1. Pt5 Zn1 (P4/mmm): HSE electronic DOS in a window of about ±0.2 eV centered on the Fermi energy 0.857 states/eV per atom
2. rock-salt chromium monocarbide, under biaxial strain of +1.6% in the (110) plane: SOGGA electronic DOS in a window of about ±0.2 eV centered on the Fermi energy 1.088 states/eV per atom, avg. Fermi velocity v_F 2.726 10⁵ m/s, spin polarization P close to the Fermi level 40.20 %, largest local magnetic moment (spin contribution) 0.828 Bohr magnetons, energy difference ΔE with respect to the unstrained lattice 5.393 meV atom⁻¹, mean in-plane stress σ_∥ (positive = tensile) 7.299 GPa
3. Cu5 Ru1 (R32): LDA electronic DOS in a window of about ±0.2 eV centered on the Fermi energy 0.829 states/eV per atom
4. Co3 Si2 (R-3m): GGA-PBEsol electronic DOS in a window of about ±0.2 eV centered on the Fermi energy 0.974 states/eV per atom, spin polarization P close to the Fermi level -32.70 %, largest local magnetic moment (spin contribution) 0.243 Bohr magnetons
5. Ga2 Pd1 Y1 (R-3m): rSCAN electronic DOS in a window of about ±0.2 eV centered on the Fermi energy 0.419 states/eV per atom, avg. Fermi velocity v_F 5.912 10⁵ m/s
6. Ga1 O2 Te1 Y1 (P4mm): r²SCAN electronic DOS in a window of about ±0.2 eV centered on the Fermi energy 0.088 states/eV per atom
7. Cu1 Ge4 S1 Se4 (R3m): GGA-PBEsol electronic DOS in a window of about ±0.2 eV centered on the Fermi energy 0.337 states/eV per atom
8. Mo3 N1 (R-3c), constrained to the Ti3N lattice: HSE electronic DOS in a window of about ±0.2 eV centered on the Fermi energy 0.545 states/eV per atom
9. Sn2PbSi (R3m), on the lattice of Sn2GeSi: r²SCAN electronic DOS in a window of about ±0.2 eV centered on the Fermi energy 0.179 states/eV per atom
10. Ga1 In2 Zr1 (I4/mmm), 1.5 GPa: r²SCAN electronic DOS in a window of about ±0.2 eV centered on the Fermi energy 0.274 states/eV per atom, avg. Fermi velocity v_F 7.972 10⁵ m/s
11. Hf4 In1 Nb4 Zn1 (Cmmm): HSE electronic DOS in a window of about ±0.2 eV centered on the Fermi energy 0.802 states/eV per atom
12. Sn1 Ti3 (Pmmn): HISS electronic DOS in a window of about ±0.2 eV centered on the Fermi energy 0.722 states/eV per atom
13. Ag1 Pd1 (Fd-3m): rSCAN (remark: doubtful) electronic DOS in a window of about ±0.2 eV centered on the Fermi energy 0.465 states/eV per atom
14. Au2 S3 Sn1 Te1 Zn1 (Cm), constrained to the Au2CdSnS3Te lattice: GGA-PBEsol electronic DOS in a window of about ±0.2 eV centered on the Fermi energy 0.273 states/eV per atom
15. Al2 Rh1 (Pmmm): LDA electronic DOS in a window of about ±0.2 eV centered on the Fermi energy 0.294 states/eV per atom
16. V2Al3 (P4/m): MS-B86bl electronic DOS in a window of about ±0.2 eV centered on the Fermi energy 0.638 states/eV per atom
17. BaTcN3 (Cmcm): HISS+SOC electronic DOS in a window of about ±0.2 eV centered on the Fermi energy 0.241 states/eV per atom
18. Ag1 Au1 In1 Pd1 (I-4m2), under biaxial strain of -2.4% in the (100) plane: TM electronic DOS in a window of about ±0.2 eV centered on the Fermi energy 0.366 states/eV per atom, avg. Fermi velocity v_F 9.573 10⁵ m/s, energy difference ΔE with respect to the unstrained lattice 7.455 meV atom⁻¹, mean in-plane stress σ_∥ (positive = tensile) -3.584 GPa
19. Ag1 Cu1 Sn2 (P4/mmm): r²SCAN electronic DOS in a window of about ±0.2 eV centered on the Fermi energy 0.315 states/eV per atom, avg. Fermi velocity v_F 10.12 10⁵ m/s
20. As1 Cu2 Ge1 Y1 (I4mm): LDA electronic DOS in a window of about ±0.2 eV centered on the Fermi energy 0.484 states/eV per atom
21. Pb2 S3 (R-3m): SCAN+rVV10 electronic DOS in a window of about ±0.2 eV centered on the Fermi energy 0.472 states/eV per atom
22. Bi2 Fe1 (I4/mcm): GGA-PBEsol electronic DOS in a window of about ±0.2 eV centered on the Fermi energy 0.941 states/eV per atom, spin polarization P close to the Fermi level -60.50 %, arithmetic mean of the Voigt and Reuss shear moduli 26.46 GPa, isotropic Young's modulus in the Voigt–Reuss–Hill (VRH) scheme 71.32 GPa, C11 117.0 GPa, C12 48.80 GPa
23. Hg1 P1 Sb1 (Cm), -1.6% axial strain in the [010] direction: r²SCAN electronic DOS in a window of about ±0.2 eV centered on the Fermi energy 0.049 states/eV per atom
24. Ge1 Mo1 Si1 (I4mm): LDA electronic DOS in a window of about ±0.2 eV centered on the Fermi energy 0.126 states/eV per atom, arithmetic mean of the Voigt and Reuss shear moduli 166.2 GPa, isotropic Young's modulus in the Voigt–Reuss–Hill (VRH) scheme 393.0 GPa, C11 378.3 GPa, C12 129.5 GPa, C13 100.2 GPa